Simulation summary

r²SCAN predicts that Pt2Ni3In4 (space group P3m1) has a volume of 17.5 Å³ per atom.